Computed values

We ran HSE06@PBE on a (110) film of AlAs (about 12 Å thick) and found that its E_vac − E_CBM is 4.05 eV.
We ran LAK on the (001) surface plane of K1 S2 Sb1 (#15) (5.8 Å film) (remark: doubtful: it includes the strain energy of another functional's geometry) and found that its E_surf is 0.15 J/m².
When a two-dimensional structure of C1 Ge1 Pb1 Te1 (#160) (1 layer) is calculated with LDA, the theoretical electronic band gap is 0.00 eV.
When a neutral vacancy on the Al sublattice (VAl) in Al1 Sb2 Sc1 (#160) (28-atom cell, from the pure elements) is calculated with PET-OMat-S (machine-learned potential), the formation energy is 2.65 eV.
When B2 Mo3 (#127) is calculated with LDA, the density of states within about 0.2 eV of the Fermi energy is 0.545 states/eV per atom.
When the (001) surface plane of Mo1 Ta6 (#12) (14.5 Å film) is calculated with PBE, the density of states within about 0.2 eV of the Fermi energy is 1.063 states/eV per atom.
When the (100) surface of HfTiN (Pmn21) (4.7 Å film) is calculated with PBE, the density of states within about 0.2 eV of the Fermi energy is 1.015 states/eV per atom.
When the (100) surface plane of lithium metagermanate (#36) (4.8 Å film) is calculated with r2SCAN, the average distance from each atom to its closest neighbor is 1.783 angstrom, the separation of the film's two opposite outermost atomic planes is 3.119 angstrom and the minimum interatomic distance is 1.713 angstrom.
When a neutral vacancy on the Ga sublattice (VGa) (next to 1 C and 3 O) in C1 Ga2 O1 (#156) (36-atom cell, from the pure elements) is calculated with PET-OMAD-S (machine-learned potential), the formation energy is 0.57 eV.
When the (110) surface plane of strontium carbonate (#62) (11.2 Å film) is calculated with PBE0@PBE, the ionisation energy is 7.40 eV.
When the (100) surface plane of tantalum monoarsenide (#109) (6.9 Å film) is calculated with r2SCAN, the E_surf is 2.33 J/m².
When the (100) surface plane of Mo1 Si6 W2 (#69) (9.1 Å film) is calculated with r2SCAN, the electron work function is 4.30 eV.
When a two-dimensional structure of Ca1 Cl12 Mg4 Zn1 is calculated with PBE, the E_vac − E_CBM is 3.17 eV.
When a two-dimensional structure of litharge (plumbous oxide) (1 layer) is calculated with r2SCAN, the ionisation energy is 4.82 eV.
We ran PBEsol on a neutral vacancy on the Al sublattice (VAl) in Al1 Ge1 Na3 Se1 (#9) (24-atom cell) and found that its average outward displacement of the defect's nearest neighbors is -0.094 angstrom and its largest displacement of a host atom is 1.018 angstrom.
When an Au dopant on a Pd site (AuPd) in O3 Pd1 Sr2 (#71) (1 in 5) is calculated with LAK (remark: doubtful), the total spin moment per cell is 1 μB.
When the (001) surface plane of lead difluoride (#92) (6.0 Å film) is calculated with HSE06@PBE, the E_vac − E_CBM is 1.67 eV.
We ran PBE+D3(BJ) on a two-dimensional structure of 2H-stannic sulfide (3 layers) and found that its hole conductivity effective mass (directional harmonic mean) is 1.992 mₑ.
When the (11-20) surface plane of Al5 Ni2 (#166) (4.2 Å film) is calculated with revPBE (remark: doubtful), the density of states within about 0.2 eV of the Fermi energy is 0.639 states/eV per atom.
When the (100) surface plane of Co1 Fe1 Ni1 (#107) (3.7 Å film) is calculated with PBE, the average distance from each atom to its closest neighbor is 2.352 angstrom, the separation of the film's two opposite outermost atomic planes is 2.384 angstrom and the minimum interatomic distance is 2.213 angstrom.
We ran PBEsol on the (11-20) surface plane of ordered In0.6Ga0.2Al0.2Sb (#160) (6.8 Å film) and found that its ionisation energy is 4.68 eV.
When the (100) surface plane of ordered TiNiGe0.5Si0.5 (#31) (5.5 Å film) is calculated with PBEsol, the density of states within about 0.2 eV of the Fermi energy is 1.251 states/eV per atom.
When a Ga dopant on a Si site (GaSi) in Si2 Ta1 Ti1 (#187) (1 in 18) is calculated with PBEsol, the density of states within about 0.4 eV of the Fermi energy is 0.500 states/eV per atom.
We ran LDA on ordered Cd0.5Zn0.5Te (#156) and found that its theoretical E_g (direct) is 0.768 eV.